Simulation summary

Crystal  System  Functional  Remark  Lower bound on log10(r_uptake on Ru(0001) / r_uptake on SiO2) at 150 °C  Lower bound on log10(r_uptake on Ru(0001) / r_uptake on SiO2) at 250 °C  Upper bound on log10 of the uptake-rate ratio, Ru(0001) to SiO2, at 150 °C  Upper bound on log10 of the uptake-rate ratio, Ru(0001) to SiO2, at 250 °C
bare Ru(0001) surface relative to amorphous SiO2 with 4.1 OH nm⁻²  initial uptake of (1-ethyl-1,4-cyclohexadiene)(ethylbenzene)ruthenium after the inhibitor (dimethylamino)trimethylsilane (100 Pa; a layer with a one-molecule gap in each cell wherever it stays), gas-phase precursor at a pressure of 10 Pa  transition-state theory on r2SCAN+rVV10 (no better than guessing on published processes)  this method missed its lab check on sticking probabilities; first steps on ideal surfaces, not a film's selectivity; one patch of a glass that a learned potential made; the limits are for a further step that takes 1 s or no time; the reference surface relaxed to a lower form; the slab has a lower form; this approach missed its lab check on selectivity; uptake on Ru(0001) may be too high; uptake on SiO2 is rough  9.7  9.0  19.6  19.8